Simulation summary

reaction Hf(cyclo[CCHCHCHCH])(N(CH3)2)3* → Hf(N(CH3)2)3* + cyclo[CCHCHCHCH]* on Si-terminated HfSi(210) (axes b < c < a) by optB88-vdW//rev-vdW-DF2 (remark: this method puts whole depositions too far uphill; an adsorbate's ring lies on the surface, and has nearly left its metal) => reaction energy with each species adsorbed separately -0.33 eV